Calculated properties

Formula; Symmetry; Theory; Remark; Result
MgWTe₃O₁₂; P2, monoclinic; r2SCAN meta-GGA; -; "mean Bader basin volume V_Bader of Mg 5.0 Å³; mean Bader basin volume V_Bader of W 8.8 Å³; mean Bader basin volume V_Bader of Te 10.7 Å³; mean Bader basin volume V_Bader of O 15.3 Å³"
Ce₃Ti₂N₆; I4/mmm, tetragonal; r2SCAN meta-GGA; -; "Ti–N nearest-neighbor distance 1.91 angstrom; Ce–N nearest-neighbor distance 2.37 angstrom"
Ni₃In₂Te₂; R3̄m, rhombohedral; r2SCAN meta-GGA; -; "avg. Bader charge (Ni) -0.15 e; avg. Bader charge (In) 0.57 e; avg. Bader charge (Te) -0.36 e"
Nb₂Se₃; P3m1, trigonal; r²SCAN+rVV10; -; "worst-axis resistivity scaling figure of merit ρ_0 × λ 161 ×10⁻¹⁶ Ω m²; spin polarization of the current 11 %"
chalcopyrite MgGeAs₂; -; r2SCAN meta-GGA; -; "avg. Bader charge (Mg) 1.59 e; avg. Bader charge (Ge) 0.55 e; avg. Bader charge (As) -1.07 e"
Ag₂BeSiS₄; I4̄, tetragonal; r2SCAN meta-GGA; -; stiffness coefficient c16 0.5 GPa
RbPbVCl₆; P312, trigonal; r²SCAN+U+rVV10; -; "theoretical E_g^dir 1.24 eV; theoretical energy gap including spin-orbit interaction 1.20 eV"
CH₃N₅; P2₁2₁2₁, orthorhombic; HSE06 hybrid DFT; -; "theoretical E_g^dir 5.00 eV; theoretical energy gap including spin-orbit interaction 4.94 eV"
Cs2KTaTe4; I-42m; r²SCAN+rVV10; -; "mean Bader basin volume V_Bader of Cs 40.2 Å³; mean Bader basin volume V_Bader of K 24.9 Å³; mean Bader basin volume V_Bader of Ta 19.1 Å³; mean Bader basin volume V_Bader of Te 56.2 Å³"
TiO(SeO₄); C2/c, monoclinic; r2SCAN meta-GGA; -; stiffness coefficient c46 24.3 GPa
Cr₃NiAs₄; P2/m, monoclinic; r2SCAN meta-GGA; metallic, and in good metals electrons carry most of the heat; "B/G 1.69; longitudinal sound velocity v_L 5.37 km s⁻¹; transverse sound velocity 3.09 km s⁻¹; v_m 3.43 km s⁻¹; θ_D 404 K; minimum lattice thermal conductivity κ_min 1.0 W m-1 K-1"
InTiSbO6; P-31c; r²SCAN shifted to the HSE06 gap; -; "threshold energy for direct absorption of 1 per micrometer 4.50 eV; theoretical offset of the absorption onset above the band gap 0.22 eV; threshold energy for direct absorption of 10 per micrometer 4.67 eV; coefficient of direct absorption for 589 nm light 0.00 per μm; ideal solar cell efficiency η (thickness L = 0.5 μm, direct absorption) 0.0 %"
TaCuGe; Pnma, orthorhombic; r2SCAN meta-GGA; -; average imaginary part of the interband relative permittivity (800–2500 nm) 40
C₈H₁₈N₈O₄S₂; P2₁/c, monoclinic; HSE06 hybrid DFT; -; theoretical E_g 4.40 eV
SrLa₅Al₃; P6₃/mcm, hexagonal; r2SCAN meta-GGA; -; "Al quadrupolar coupling magnitude 1.74 MHz; Al NQR frequency ν_NQR (highest line) 0.488 MHz"
RbCdAsCl₆; P312, trigonal; r²SCAN+rVV10; -; "electron effective mass in the ab plane 2.0 mₑ; electron m* (∥ c) 1.4 mₑ"
CsKGeSe3; C2/m; r²SCAN+rVV10; -; "Ge–Se nearest-neighbor distance 2.29 angstrom; K–Se nearest-neighbor distance 3.25 angstrom; Cs–Se nearest-neighbor distance 3.57 angstrom"
K₂Mn₂C₁₂O₁₂·2H₂O; P2₁/c, monoclinic; HSE06 hybrid DFT; -; theoretical E_g^dir 3.28 eV
NaCeBrCl₄; C2/m, monoclinic; r²SCAN+rVV10; -; "E above hull 102 meV atom⁻¹; cohesive energy of the solid 3.83 eV per atom; crystal density 2.88 g/cc"
SrTiPt₂Zn; I4̄m2, tetragonal; r2SCAN meta-GGA; -; D(E_F) with spin-orbit interaction 0.80 per eV per atom
RbK2Mg2F7; I4/mmm; r2SCAN meta-GGA; -; V/N 14.2 Å³ per atom
Ag₉Zn₂Ga; P4/mmm, tetragonal; r2SCAN meta-GGA; -; enthalpy of formation 0.00 eV per atom
BiCuP₂Se₆; R3̄, rhombohedral; r²SCAN+rVV10; -; "n(Bi 6s) per atom summed over filled states 2.0; barycentre of the filled part of the Bi 6s band referenced to the valence band edge E_v -10.35 eV; n(Bi 6p) per atom summed over filled states 2.3; n(Cu 3d) per atom summed over filled states 9.8; barycentre of the filled part of the Cu 3d band referenced to the valence band edge E_v -1.49 eV; n(P 3p) per atom summed over filled states 3.0"
Ca₃Co₄P₄; I4̄3m, cubic; r2SCAN meta-GGA; -; "ε_2 at 3 eV excluding the intraband (Drude) term 9.0; ε_2 at 5 eV excluding the intraband (Drude) term 7.2"
Nb4SnGeB2; P-6m2; r2SCAN meta-GGA; -; "real relative permittivity (n² − k²) at 633 nm 7.7; ε″(633 nm) 15"
TaNi₂Ru; I4/mmm, tetragonal; r2SCAN meta-GGA; -; theoretical energy gap including spin-orbit interaction 0.00 eV
V₃Ru₂Ga₂; R3̄m, rhombohedral; r2SCAN meta-GGA; metallic, and in good metals electrons carry most of the heat; "B/G 1.89; longitudinal sound velocity v_L 6.19 km s⁻¹; transverse sound velocity 3.45 km s⁻¹; v_m 3.84 km s⁻¹; θ_D 480 K; minimum lattice thermal conductivity κ_min 1.3 W m-1 K-1"
Ba2Pt4InSn3; P-4m2; r2SCAN meta-GGA; -; "ε_2 at 0.5 eV excluding the intraband (Drude) term 71; ε_2 at 0.75 eV excluding the intraband (Drude) term 44; ε_2 at 1 eV excluding the intraband (Drude) term 35; ε_2 at 1.25 eV excluding the intraband (Drude) term 25; ε_2 at 1.5 eV excluding the intraband (Drude) term 20; ε_2 at 2 eV excluding the intraband (Drude) term 16"
Sr₂ScPd₃Sn₄; P4̄m2, tetragonal; r2SCAN meta-GGA; -; enthalpy of formation -0.71 eV per atom
Ti₃V₂B₆; Cmmm, orthorhombic; r2SCAN meta-GGA; metallic, and in good metals electrons carry most of the heat; "B/G 1.11; longitudinal sound velocity v_L 10.5 km s⁻¹; transverse sound velocity 6.72 km s⁻¹; v_m 7.39 km s⁻¹; θ_D 1042 K; minimum lattice thermal conductivity κ_min 3.0 W m-1 K-1"
CrZrSbO₆; P4₂nm, tetragonal; r²SCAN+U; -; "electron DOS effective mass 3.3 mₑ; conduction-band effective DOS at room temperature 1.5e+20 cm⁻³; energy of the next same-spin conduction band above the lowest conduction band 0.00 eV; hole mass 16 mₑ; effective hole mass for density of states calculations 18 mₑ; N_V (300 K) 2e+21 cm⁻³"
Rh₂As; Pnma, orthorhombic; r2SCAN meta-GGA; -; bulk modulus B_0 205 GPa